Simulation summary

We ran hybrid DFT (HSE06) on VMoSn3Te10 in Cm and found that its density of states N(E) averaged over approximately E_F ± 0.4 eV is 0.401 states/eV per atom, its spin polarization P close to the Fermi level is -0.40 % and its largest on-site spin moment is 1.842 μ_B.
When Mn21Au2C6 in R3m, no. 160 (close pair) is calculated with MACE-MPA-0 (machine-learned potential), the defect–defect interaction energy (negative if attractive) is -1.834 eV.
When In4AsSb3 in P3m1, no. 156 is calculated with DFT (r2SCAN), the density of states N(E) averaged over approximately E_F ± 0.4 eV is 0.047 states/eV per atom.
When substitutional Zn on the Al site (Zn_Al) in CaMgPt2Al2 in P-3m1, no. 164 (1 in 12) is calculated with PET-OMAD-S (machine-learned potential), the ΔE_sub is 0.53 eV.
When a neutral H interstitial defect (H_i) in Mg12RhIn3 in P4/mmm, no. 123 (32-atom cell, from the pure elements) is calculated with hybrid DFT (HSE06) (remark: doubtful: it includes the strain energy of another functional's geometry), the ΔE_f is 0.04 eV.
When substitutional Cu on the In site (Cu_In) in rhombohedral indium oxide (1 in 12) is calculated with AM05 (remark: doubtful: it includes the strain energy of another functional's geometry), the ΔE_sub is 4.00 eV.
We ran hybrid DFT (HSE06) on a neutral Te vacancy (site 3 of 3) in Sc5AsTe5 in C2/m (33-atom cell) and found that its density of states N(E) averaged over approximately E_F ± 0.4 eV is 0.369 states/eV per atom.
We ran DFT-PBEsol on a neutral Fe monovacancy (V_Fe) (site 1 of 3) in Ti4Fe3Pd in P4/mmm, no. 123 (32-atom cell, from the pure elements) and found that its ΔE_f is 1.28 eV.
When substitutional In on the Al site (In_Al) (8-fold site) in RuRh2Al3 in P4/mmm, no. 123 (1 in 12) is calculated with DFT (LDA), the density of states N(E) averaged over approximately E_F ± 0.4 eV is 0.327 states/eV per atom.
We ran DFT (LDA) on substitutional Cd on the K site (Cd_K) in KIO3 (potassium iodate) in R3c, no. 161 (1 in 6) (remark: doubtful: it includes the strain energy of another functional's geometry) and found that its ΔE_sub is 2.79 eV.
When 3R-TaS2 in R3m is calculated with optPBE-vdW, the density of states N(E) averaged over approximately E_F ± 0.4 eV is 0.653 states/eV per atom.
When Mg3Y3CuSi2 in P-62m, no. 189 is calculated with DFT (r2SCAN), the E_form is -0.58 eV/atom.
We ran hybrid DFT (HSE06) on a neutral O monovacancy (V_O) in Mg2ZrO4 in Fd-3m, no. 227 (28-atom cell, from the pure elements) (remark: doubtful: it includes the strain energy of another functional's geometry) and found that its ΔE_f is 6.66 eV.
We ran DFT-PBEsol on BaCu2In in R-3m (remark: without LO-TO splitting) and found that its highest phonon wavenumber at q = 0 (without LO–TO splitting) is 201 1/cm.
We ran rev-vdW-DF2 on substitutional Ag on the Bi site (Ag_Bi) in Bi2Si3O9 in P63/m, no. 176 (1 in 4) (remark: doubtful: it includes the strain energy of another functional's geometry) and found that its ΔE_sub is 5.53 eV.
When Ta2Pd in P4/nmm, no. 129 is calculated with r2SCAN+D3(BJ)-ATM, the density of states N(E) averaged over approximately E_F ± 0.2 eV is 0.778 states/eV per atom.
We ran r2SCAN+rVV10+SOC on substitutional vanadium on the Hf site (14-fold site) in Hf4NiGe4 in C2/m, no. 12 (1 in 12) and found that its density of states N(E) averaged over approximately E_F ± 0.4 eV is 0.437 states/eV per atom.
We ran N12-SX on a (11-20) slab of MgCd2HgTe4 in P3m1, no. 156 (11.5 Å film) and found that its computed minimum vertical band gap is 1.962 eV.
We ran DFT-PBEsol on substitutional Co on the Ru site (Co_Ru) in YRuGa5 in P4/mmm, no. 123 (1 in 4) and found that its density of states N(E) averaged over approximately E_F ± 0.4 eV is 0.319 states/eV per atom.
We ran PET-OMat-S (machine-learned potential) on neutral Ti on the Ru site (Ti_Ru) in Ti2RuPt5 in Pbam, no. 55 (32-atom cell, from the pure elements) and found that its ΔE_f is -0.56 eV.
We ran DFT (r2SCAN) on substitutional I on the Te site (I_Te) in Cu3NiTe4 in P-43m, no. 215 (1 in 16) (remark: doubtful: it includes the strain energy of another functional's geometry) and found that its ΔE_sub is -0.12 eV.
We ran hybrid DFT (HSE06) on substitutional Ge on the Al site (Ge_Al) in Zr6InAl in Pm-3, no. 200 (1 in 4) and found that its density of states N(E) averaged over approximately E_F ± 0.4 eV is 0.911 states/eV per atom.
We ran HSE06+D3 on a freestanding sheet of CdAlCl4 in P-1, no. 2 (1 layer) and found that its cleavage energy E_cl is 0.11 J m-2.
When Nb2CrMn in Fm-3m is calculated with PET-OMat-S (machine-learned potential), the arithmetic mean of the Voigt and Reuss shear moduli is 72.40 GPa, the Young's modulus (Voigt–Reuss–Hill average) is 193.9 GPa, the elastic stiffness constant C11 is 347.0 GPa, the elastic stiffness constant C12 is 128.0 GPa, the elastic stiffness constant C44 is 54.56 GPa and the VRH Poisson's ratio is 0.339.